Calculated properties

[transition-state theory on optB88-vdW//r2SCAN+rVV10] amorphous Al2O3 with 7.2 OH per nm², reaction O-H* + MoCl5 → O-MoCl4* + HCl at a full inhibitor layer of ethanol (bound by EtOH + OH* → C2H5O* + H2O; 5.4 per nm²), 1.11 nm² cell, gas at 10 Pa (remark: not checked against measurements; from a constrained structure, not a true saddle; one patch of a glass that a learned potential made; the slab has a lower form; with estimated vibrations): lg(r_net / s⁻¹) per site, competing pathways excluded, T = 250 °C = -11.5, lg(r_net / s⁻¹) per site, competing pathways excluded, T = 400 °C = -9.5, lg(r_net / s⁻¹) per site, competing pathways excluded, T = 550 °C = -8.2
[transition-state theory on optB88-vdW//r2SCAN+rVV10] Cu2O(100) with 5.6 bridging OH per nm² (a model of copper's native oxide), reaction O-H* + RuO4 → O-RuO3(OH)*, 1.43 nm² cell, gas at 10 Pa (remark: r2SCAN+rVV10 missed its lab check on sticking probabilities; a lower path may exist; a structure isn't fully relaxed; an electron probably moves on adsorption; its electronic state is in doubt; the path was followed in a higher electronic state; the product can fall back, so it assumes a further step that takes 1 s): lg(r_net / s⁻¹) per site, competing pathways excluded, T = 150 °C = -5.5, lg(r_net / s⁻¹) per site, competing pathways excluded, T = 250 °C = -4.7, lg(r_net / s⁻¹) per site, competing pathways excluded, T = 350 °C = -4.3, lg(r_net / s⁻¹) per site, competing pathways excluded, T = 450 °C = -4.7
[transition-state theory on HSE06-D3(BJ)//r2SCAN+rVV10] methylated amorphous SiO2 (a model of SiOCH), with 2.8 Si-CH3 and 1.4 OH per nm², reaction OH* + Si(nBu)(OH)3 → C4H11O3Si* + H2O (Si(nBu)(OH)3 = butyltrihydroxysilane), 1.45 nm² cell, gas at 10 Pa (remark: r2SCAN+rVV10 missed its lab check on sticking probabilities; one patch of a glass that a learned potential made; the slab may have a lower form; with estimated vibrations): lg(r_net / s⁻¹) per site, competing pathways excluded, T = 150 °C = -6.9, lg(r_net / s⁻¹) per site, competing pathways excluded, T = 250 °C = -6.2, lg(r_net / s⁻¹) per site, competing pathways excluded, T = 350 °C = -5.7, lg(r_net / s⁻¹) per site, competing pathways excluded, T = 450 °C = -5.3
[transition-state theory on rev-vdW-DF2//r2SCAN+rVV10] bare Cu(111), reaction Ru(EtCp)2 → C14H17Ru* + H* (by C-H scission; Ru(EtCp)2 = bis(ethylcyclopentadienyl)ruthenium) at a full inhibitor layer of 1-octanethiol (bound by OctSH → C8H17S* + ½ H2; 6.1 per nm²), less one molecule per cell,, 1.48 nm² cell, gas at 10 Pa (remark: not checked against measurements; a structure isn't fully relaxed; from a constrained structure, not a true saddle; the final products' energy is unknown; with estimated vibrations): lg(r_net / s⁻¹) per site, competing pathways excluded, T = 150 °C = -42.5, lg(r_net / s⁻¹) per site, competing pathways excluded, T = 250 °C = -34.5, lg(r_net / s⁻¹) per site, competing pathways excluded, T = 350 °C = -29.0
[transition-state theory on rev-vdW-DF2//r2SCAN+rVV10] clean W(110), reaction HfCp2Cl2 → Hf(C5H5)2Cl* + Cl* (HfCp2Cl2 = dichlorobis(cyclopentadienyl)hafnium) at a full inhibitor layer of (dimethylamino)trimethylsilane (bound by SiMe3(NMe2) → SiC5H14N* + ½ H2; 2.0 per nm²), less one molecule per cell,, 10 Pa gas pressure, 1.48 nm² cell (remark: not checked against measurements; the product can fall back, so it assumes a further step that takes 1 s; with estimated vibrations): lg(r_net / s⁻¹) per site, competing pathways excluded, T = 150 °C = 4.1, lg(r_net / s⁻¹) per site, competing pathways excluded, T = 250 °C = 3.0, lg(r_net / s⁻¹) per site, competing pathways excluded, T = 350 °C = 0.2
[transition-state theory on r2SCAN+rVV10] clean Ru(0001), reaction [C3H8N]* + Hf(NMe2)4 → NMe2* + [C3H8N]Hf(NMe2)3* (Hf(NMe2)4 = tetrakis(dimethylamido)hafnium) at a full inhibitor layer of trimethylamine (bound by NMe3 → C3H8N* + ½ H2; 3.2 per nm²), less one molecule per cell,, 10 Pa gas pressure, 1.57 nm² cell (remark: not checked against measurements; from a constrained structure, not a true saddle; the product can fall back, so it assumes a further step that takes 1 s; with estimated vibrations): lg(r_net / s⁻¹) per site, competing pathways excluded, T = 150 °C = -14.0, lg(r_net / s⁻¹) per site, competing pathways excluded, T = 250 °C = -15.1, lg(r_net / s⁻¹) per site, competing pathways excluded, T = 350 °C = -15.9
[transition-state theory on HSE06-D3(BJ)//r2SCAN+rVV10] a-HfO2 with a surface OH coverage of 6.7 per nm², reaction O-H* + MoO2Cl2 → O-MoO2Cl* + HCl at a full inhibitor layer of (dimethylamino)trimethylsilane (bound by SiMe3(NMe2) + H* → SiC3H9* + C2H7N; 2.5 per nm²), 10 Pa gas pressure, 1.19 nm² cell (remark: not checked against measurements; an unconfirmed saddle; one patch of a glass that a learned potential made; with estimated vibrations): lg(r_net / s⁻¹) per site, competing pathways excluded, T = 250 °C = 4.0, lg(r_net / s⁻¹) per site, competing pathways excluded, T = 400 °C = 3.4, lg(r_net / s⁻¹) per site, competing pathways excluded, T = 550 °C = 2.7
[transition-state theory on r2SCAN+rVV10] clean (100) surface of TiN, reaction MoOCl4 → MoOCl3* + Cl* at a full inhibitor layer of ethanol (bound by EtOH → C2H5O* + ½ H2; 6.7 per nm²), 10 Pa gas pressure, 1.78 nm² cell (remark: not checked against measurements; a product has no bond to the surface, and might desorb; each molecule is taken to wait as the bound ion; the adsorbed precursor is ionized, so this holds only at about one per cell; the product can fall back, so it assumes a further step that takes 1 s; with estimated vibrations): lg(r_net / s⁻¹) per site, competing pathways excluded, T = 250 °C = -2.5, lg(r_net / s⁻¹) per site, competing pathways excluded, T = 400 °C = -2.8, lg(r_net / s⁻¹) per site, competing pathways excluded, T = 550 °C = -4.7
[transition-state theory on HSE06-D3(BJ)//r2SCAN+rVV10] hydroxylated monoclinic ZrO2 (-111) surface with a bridging OH density of 4.5 nm⁻², reaction O-H* + Hf(NMe2)4 → O-Hf(NMe2)3* + HNMe2 (Hf(NMe2)4 = tetrakis(dimethylamido)hafnium) at a full inhibitor layer of aniline (bound by aniline + OH* → C6H6N* + H2O; 2.3 per nm²), less one molecule per cell,, 10 Pa gas pressure, 1.33 nm² cell (remark: not checked against measurements; other bonds change too; with estimated vibrations): lg(r_net / s⁻¹) per site, competing pathways excluded, T = 150 °C = 4.1, lg(r_net / s⁻¹) per site, competing pathways excluded, T = 250 °C = 4.1, lg(r_net / s⁻¹) per site, competing pathways excluded, T = 350 °C = 4.0
[transition-state theory on optB88-vdW//r2SCAN+rVV10] a-Si3N4 with 4.3 F/nm² and 4.3 NH/nm², reaction RuO4 → RuO3* + O* (with further changes of bonds, opening one of the surface's Si-N bonds), 10 Pa gas pressure, 1.16 nm² cell (remark: r2SCAN+rVV10 missed its lab check on sticking probabilities; a higher saddle may lie on the way; an unconfirmed saddle; an upper limit; its edge-sharing tetrahedra may be unusually reactive; one patch of a glass that a learned potential made; other bonds change too; the slab has a lower form; with estimated vibrations): lg(r_net / s⁻¹) per site, competing pathways excluded, T = 150 °C = -6.1, lg(r_net / s⁻¹) per site, competing pathways excluded, T = 250 °C = -5.0, lg(r_net / s⁻¹) per site, competing pathways excluded, T = 350 °C = -4.8, lg(r_net / s⁻¹) per site, competing pathways excluded, T = 450 °C = -5.8
[transition-state theory on rev-vdW-DF2//r2SCAN+rVV10] clean Mo(110), reaction BuSH → SBu* + H* (by S-H scission; BuSH = butanethiol), 10 Pa gas pressure, 1.12 nm² cell (remark: this method missed its lab check on sticking probabilities): lg(r_net / s⁻¹) per site, competing pathways excluded, T = 150 °C = 4.4, lg(r_net / s⁻¹) per site, competing pathways excluded, T = 250 °C = 4.4, lg(r_net / s⁻¹) per site, competing pathways excluded, T = 350 °C = 4.3, lg(r_net / s⁻¹) per site, competing pathways excluded, T = 450 °C = 4.3
[transition-state theory on r2SCAN+rVV10] amorphous MoO3, OH coverage 4.1 nm⁻² (native MoOx model), reaction O-H* + HfCpCl3 → O-HfCl3* + CpH (HfCpCl3 = trichloro(cyclopentadienyl)hafnium), 10 Pa gas pressure, 1.46 nm² cell (remark: this method missed its lab check on sticking probabilities; one patch of a glass that a learned potential made; with estimated vibrations): lg(r_net / s⁻¹) per site, competing pathways excluded, T = 150 °C = -6.3, lg(r_net / s⁻¹) per site, competing pathways excluded, T = 250 °C = -5.5, lg(r_net / s⁻¹) per site, competing pathways excluded, T = 350 °C = -4.9, lg(r_net / s⁻¹) per site, competing pathways excluded, T = 450 °C = -4.5
[transition-state theory on r2SCAN+rVV10] clean (001) surface of C54-type TiSi2, reaction [C5H7O2]* + Hf(NMe2)4 → NMe2* + [C5H7O2]Hf(NMe2)3* (Hf(NMe2)4 = tetrakis(dimethylamido)hafnium) at a full inhibitor layer of acetylacetone (enol) (bound by Hacac → C5H7O2* + H*; 2.6 per nm²), 10 Pa gas pressure, 1.57 nm² cell (remark: not checked against measurements; from a constrained structure, not a true saddle; other bonds change too; the product can fall back, so it assumes a further step that takes 1 s; the slab has a lower form; with estimated vibrations): lg(r_net / s⁻¹) per site, competing pathways excluded, T = 150 °C = -23.4, lg(r_net / s⁻¹) per site, competing pathways excluded, T = 250 °C = -22.6, lg(r_net / s⁻¹) per site, competing pathways excluded, T = 350 °C = -21.9
[transition-state theory on r2SCAN+rVV10] clean Co(0001), reaction C2H3O2* → C2H3O* + O* at a full inhibitor layer of acetic acid (bound by AcOH → C2H3O2* + ½ H2; 6.8 per nm²), supercell area of 1.47 nm² (remark: this method missed its lab check on layers' densities and losses; faster ways of decomposing weren't searched; other bonds change too; the product can fall back, so it assumes a further step that takes 1 s; the products may lie far above their lowest places): lg(r_net / s⁻¹) per site, competing pathways excluded, T = 150 °C = -13.1, lg(r_net / s⁻¹) per site, competing pathways excluded, T = 250 °C = -10.6, lg(r_net / s⁻¹) per site, competing pathways excluded, T = 350 °C = -8.9, lg(r_net / s⁻¹) per site, competing pathways excluded, T = 450 °C = -7.7
[transition-state theory on optB88-vdW//r2SCAN+rVV10] a-Ta2O5 with a surface OH coverage of 4.7 per nm², reaction pyridine → C5H5N(H)* (in which the surface's O-H bond parts, with what it took from the surface in brackets), 10 Pa gas pressure, 1.27 nm² cell (remark: r2SCAN+rVV10 missed its lab check on sticking probabilities; from a constrained structure, not a true saddle; one patch of a glass that a learned potential made; the product can fall back, so it assumes a further step that takes 1 s; the product isn't quite the equation's; the slab has a lower form; with estimated vibrations): lg(r_net / s⁻¹) per site, competing pathways excluded, T = 150 °C = -2.9, lg(r_net / s⁻¹) per site, competing pathways excluded, T = 250 °C = -2.6, lg(r_net / s⁻¹) per site, competing pathways excluded, T = 350 °C = -3.7, lg(r_net / s⁻¹) per site, competing pathways excluded, T = 450 °C = -5.0
[transition-state theory on optB88-vdW//r2SCAN+rVV10] clean (110) surface of NiAl, reaction [C6H6N]* + Hf(NMe2)4 → NMe2* + [C6H6N]Hf(NMe2)3 (Hf(NMe2)4 = tetrakis(dimethylamido)hafnium) at a full inhibitor layer of aniline (bound by aniline → C6H6N* + ½ H2; 4.3 per nm²), 10 Pa gas pressure, 0.92 nm² cell (remark: not checked against measurements; an inhibitor lifts off the surface, over an unknown barrier; from a constrained structure, not a true saddle; its electronic state is in doubt; the final products' energy is unknown; with estimated vibrations): lg(r_net / s⁻¹) per site, competing pathways excluded, T = 150 °C = -50.6, lg(r_net / s⁻¹) per site, competing pathways excluded, T = 250 °C = -42.2, lg(r_net / s⁻¹) per site, competing pathways excluded, T = 350 °C = -36.5